Computed values

Formula & System & Functional & Remark & Result \\
\hline
Sn at the Σ3(112)[11̄0] symmetric tilt GB in fcc Rh & solute coverage of 1.41 nm⁻² & GGA-PBEsol & the same calculation in r2SCAN missed its lab check & segregation energy from its most stable site in bulk Rh (negative if bound) (most stable site) -0.38 eV \\
Ru diffusion along the coincidence interface of Rh(111) with O-terminated α-quartz SiO2(0001) & matched at 13:4 surface cells, rotated by 13.9°, SiO2 strained by -1.5% and -1.5% & r2SCAN meta-GGA & this method missed its lab check; an idealized interface; not relaxed in its magnetic state & segregation energy from its most stable site in bulk Rh (negative if bound) -0.24 eV \\